formula  space group  theory  remark  top zone-centre optical mode [1/cm]
CdTa3N  Cmcm, #63  MACE-MPA-0 (machine-learned potential)  without LO-TO splitting  516
FeHf3Sc2  P6_3/mmc, #194  DFT-PBEsol  without LO-TO splitting  261
Pt6MnCd5  Immm, #71  SevenNet-0 (machine-learned potential)  without LO-TO splitting  175
Ta4NbW5  P4/mmm  DFT-PBEsol  without LO-TO splitting  245
Ta2BaK2O7  I4/mmm, #139  DFT-PBEsol  without LO-TO splitting  801
LiAg4Zn4  I4/mmm  DFT-PBEsol  without LO-TO splitting  402
ZnCa2O3  P-3m1, #164  SevenNet-0+D3(BJ) (machine-learned potential)  without LO-TO splitting  508
Au5Fe3  Cmmm, #65  PET-OMat-S (machine-learned potential)  without LO-TO splitting  195